1. tetragonal yttrium orthovanadate [P4/nbm]: SG4 energy relative to the I41/amd structure 79.25 meV/atom